Simulation summary

| Formula | Space group | Functional | Result |
|---|---|---|---|
| Pt2Bi3Sb | P21 | r2SCAN+rVV10 | avg. Bader vol. (Pt) 23.7 Å³; avg. Bader vol. (Bi) 25.6 Å³; avg. Bader vol. (Sb) 24.2 Å³ |
| orthorhombic La2B3C2 | Cmmm | r²SCAN | avg. Bader vol. (La) 20.6 Å³; avg. Bader vol. (B) 7.9 Å³; avg. Bader vol. (C) 16.8 Å³ |
| tetragonal CuFe2O4 (copper ferrite) | P4_122 | r2SCAN+U | avg. Bader vol. (Cu) 8.7 Å³; avg. Bader vol. (Fe) 8.5 Å³; avg. Bader vol. (O) 12.1 Å³ |
| tetragonal SrIrAl5 | P4/mmm | r²SCAN | avg. Bader vol. (Sr) 16.7 Å³; avg. Bader vol. (Ir) 42.6 Å³; avg. Bader vol. (Al) 15.2 Å³ |
| trigonal Ba3CaZn8 | P3m1 | r²SCAN | avg. Bader vol. (Ba) 27.4 Å³; avg. Bader vol. (Ca) 16.6 Å³; avg. Bader vol. (Zn) 23.2 Å³ |
| LaIr2SnAs | P4/nmm | r²SCAN | avg. Bader vol. (La) 21.3 Å³; avg. Bader vol. (Ir) 22.8 Å³; avg. Bader vol. (Sn) 18.9 Å³; avg. Bader vol. (As) 16.6 Å³ |
| trigonal Sr6Sn2N | P-3m1 | r²SCAN | avg. Bader vol. (Sr) 23.0 Å³; avg. Bader vol. (Sn) 63.1 Å³; avg. Bader vol. (N) 20.0 Å³ |
| RhAs2 | P21/c | r²SCAN | avg. Bader vol. (Rh) 16.1 Å³; avg. Bader vol. (As) 18.1 Å³ |
| orthorhombic NbVIrPt | Pmmm | r²SCAN | avg. Bader vol. (Nb) 12.6 Å³; avg. Bader vol. (V) 9.8 Å³; avg. Bader vol. (Ir) 18.9 Å³; avg. Bader vol. (Pt) 18.9 Å³ |
| orthorhombic FeF2 (iron(II) fluoride) | Pbcn | r2SCAN+U | avg. Bader vol. (Fe) 9.7 Å³; avg. Bader vol. (F) 13.5 Å³ |
| rhombohedral Gd6PuO12 | R-3 | r2SCAN+U | avg. Bader vol. (Gd) 14.7 Å³; avg. Bader vol. (Pu) 14.2 Å³; avg. Bader vol. (O) 14.6 Å³ |
| tetragonal Ta5Sn2Si | I4/mcm | r²SCAN | avg. Bader vol. (Ta) 16.7 Å³; avg. Bader vol. (Sn) 21.4 Å³; avg. Bader vol. (Si) 16.3 Å³ |
| V3BrCl7 | Cm | r2SCAN+U+rVV10 | avg. Bader vol. (V) 10.0 Å³; avg. Bader vol. (Br) 30.1 Å³; avg. Bader vol. (Cl) 28.1 Å³ |
| triclinic C22H13IO2 | P-1 | r2SCAN+rVV10 | avg. Bader vol. (C) 10.5 Å³; avg. Bader vol. (H) 6.7 Å³; avg. Bader vol. (O) 16.6 Å³; avg. Bader vol. (I) 46.1 Å³ |
| orthorhombic ScIrGa | Pnma | r²SCAN | avg. Bader vol. (Sc) 10.7 Å³; avg. Bader vol. (Ir) 25.8 Å³; avg. Bader vol. (Ga) 14.4 Å³ |
| orthorhombic SrPdIn4 | Cmcm | r²SCAN | avg. Bader vol. (Sr) 19.9 Å³; avg. Bader vol. (Pd) 22.9 Å³; avg. Bader vol. (In) 26.3 Å³ |
| La2Zn3In2 | C2/m | r²SCAN | avg. Bader vol. (La) 24.8 Å³; avg. Bader vol. (Zn) 20.4 Å³; avg. Bader vol. (In) 27.8 Å³ |
| orthorhombic LiTlPbO4 | Imma | r²SCAN | avg. Bader vol. (Li) 3.9 Å³; avg. Bader vol. (Tl) 15.7 Å³; avg. Bader vol. (Pb) 13.9 Å³; avg. Bader vol. (O) 16.7 Å³ |
| rhombohedral Ca2Ru2Zn15 | R-3m | r²SCAN | avg. Bader vol. (Ca) 13.9 Å³; avg. Bader vol. (Ru) 18.5 Å³; avg. Bader vol. (Zn) 15.4 Å³ |
| monoclinic Ag3BiF8 | P2 | r²SCAN | avg. Bader vol. (Ag) 18.3 Å³; avg. Bader vol. (Bi) 18.7 Å³; avg. Bader vol. (F) 15.9 Å³ |
| orthorhombic Rb3BrF2 | Immm | r2SCAN+rVV10 | avg. Bader vol. (Rb) 27.5 Å³; avg. Bader vol. (Br) 46.6 Å³; avg. Bader vol. (F) 19.1 Å³ |
| rhombohedral Cs2IBr | R-3m | r2SCAN+rVV10 | avg. Bader vol. (Cs) 41.7 Å³; avg. Bader vol. (I) 63.2 Å³; avg. Bader vol. (Br) 49.4 Å³ |
| InCr2S4 | Fd-3m | r²SCAN | avg. Bader vol. (In) 20.2 Å³; avg. Bader vol. (Cr) 10.3 Å³; avg. Bader vol. (S) 24.8 Å³ |
| triclinic C20H28CoNa2O26 | P-1 | r2SCAN+U+rVV10 | avg. Bader vol. (Na) 8.7 Å³; avg. Bader vol. (Co) 9.3 Å³; avg. Bader vol. (H) 2.2 Å³; avg. Bader vol. (C) 7.6 Å³; avg. Bader vol. (O) 17.5 Å³ |